pre-abstraction complex for ZrF4 + SiCl3 → ZrF3 + SiCl3F (gas phase), spin doublet by ωB97X-D3(BJ) → d(Zr–F) for the bond broken by the reaction 1.93 Å, MBO(Zr–F) for the bond broken during the reaction 0.81, Si-F bond distance (bond that forms during the reaction) 2.81 Å, MBO of the Si–F bond that forms in the reaction 0.05
gas-phase reaction ZrF4 + HBr → ZrBrF3 + HF by ωB97X-D3(BJ) → length of the reacting Zr–F bond in the first reactant 1.90 Å, MBO of the reacting Zr–F bond in reactant 1 0.92, atomic charge of Zr in the first reactant from Hirshfeld population analysis 1.06 e, reacting H-Br bond distance in reactant 2 1.42 Å, Mayer bond order in reactant 2 of the H–Br bond involved in the reaction 0.99